DFT-r2SCAN run on Y on Al's site near the interface of amorphous Al2O3 on amorphous InGa3Zn2O8, 0.2 Å into the amorphous InGa3Zn2O8 from interface 1, at a site bonded to 5 O (remark: one site in one model; shallow levels aren't counted) finished: thermodynamically stable charge state for all Fermi levels in the gap of amorphous InGa3Zn2O8 = 0.00 e